[r²SCAN+rVV10] GaCu4Te5 [R3m]: centre of gravity of the occupied Te 5s states with respect to the Fermi energy = -11.52 eV, Te 5p PDOS per atom integrated over occupied states = 4.5, centre of gravity of the occupied Te 5p states with respect to the Fermi energy = -3.08 eV
[r²SCAN+rVV10] SnTe2 (tin ditelluride) [Pbca]: centre of gravity of the occupied Te 5p states with respect to the Fermi energy = -3.60 eV
[r2SCAN] AlMnCu2Se4 [I-42m]: centre of gravity of the occupied Se 4p states with respect to the Fermi energy = -3.32 eV
[r2SCAN] Hf3ZrC2Se2 [P3m1]: centre of gravity of the occupied Se 4p states with respect to the Fermi energy = -5.04 eV
[r²SCAN+rVV10] BiY5Te4 [Immm]: centre of gravity of the occupied Te 5s states with respect to the Fermi energy = -12.99 eV, Te 5p PDOS per atom integrated over occupied states = 4.5, centre of gravity of the occupied Te 5p states with respect to the Fermi energy = -4.69 eV
[r2SCAN] Y2CaGeC [P4/mmm]: centre of gravity of the occupied C 2p states with respect to the Fermi energy = -1.70 eV
[r2SCAN] Sc5As4P [I4/m]: centre of gravity of the occupied P 3p states with respect to the Fermi energy = -2.70 eV
[r²SCAN+rVV10] Y6Te5S [C2/m]: centre of gravity of the occupied S 3p states with respect to the Fermi energy = -5.63 eV
[r2SCAN] Pu2NiNaS4 [Cmcm]: centre of gravity of the occupied S 3p states with respect to the Fermi energy = -3.63 eV
[r²SCAN+rVV10] BiTl3Te [P2_1/m]: centre of gravity of the occupied Bi 6p states with respect to the Fermi energy = -2.71 eV, Te 5s PDOS per atom integrated over occupied states = 1.7, centre of gravity of the occupied Te 5s states with respect to the Fermi energy = -11.37 eV, Te 5p PDOS per atom integrated over occupied states = 4.3, centre of gravity of the occupied Te 5p states with respect to the Fermi energy = -2.72 eV
[r2SCAN] Mn4LaS8 [R-3m]: centre of gravity of the occupied S 3p states with respect to the Fermi energy = -3.50 eV
[r²SCAN+rVV10] Bi5SnLa2 [Cmmm]: centre of gravity of the occupied Sn 5p states with respect to the Fermi energy = -2.51 eV, Bi 6s PDOS per atom integrated over occupied states = 1.8, centre of gravity of the occupied Bi 6s states with respect to the Fermi energy = -10.94 eV, Bi 6p PDOS per atom integrated over occupied states = 3.2, centre of gravity of the occupied Bi 6p states with respect to the Fermi energy = -2.74 eV
[r2SCAN] Hf2Ti4C3S3 [C2/c]: centre of gravity of the occupied S 3p states with respect to the Fermi energy = -5.22 eV
[r²SCAN+U] Mn2Tl3LiCl9 [P-3m1]: centre of gravity of the occupied Cl 3p states with respect to the Fermi energy = -2.34 eV
[r²SCAN+rVV10] La8GeSb3Te4 [R-3m]: centre of gravity of the occupied Te 5s states with respect to the Fermi energy = -11.96 eV, Te 5p PDOS per atom integrated over occupied states = 4.4, centre of gravity of the occupied Te 5p states with respect to the Fermi energy = -3.71 eV
[r2SCAN] CaYCuAs2 [P63mc]: centre of gravity of the occupied As 4p states with respect to the Fermi energy = -2.82 eV